D022 TaPd3 (space group I4/mmm), (100) top surface, current in that plane and perpendicular to [010], single crystal with fully diffuse surfaces | r2SCAN + a Boltzmann size-effect model (remark: not checked against measurements; its bulk resistivity comes from a calculation that missed its lab check) | square-wire resistivity at 295 K (5 nm wide) 54.9 μΩ cm | square-wire resistivity at 295 K (10 nm wide) 33.4 μΩ cm | square-wire resistivity at 295 K (20 nm wide) 22.4 μΩ cm
gas-phase reaction AsI3 + H2O → AsI2(OH) + HI | PBE0-D3(BJ) (remark: not checked against measurements) | reaction enthalpy at 298 K 56.3 kJ/mol | reaction entropy at 298 K and 1 bar 9 J/(mol K)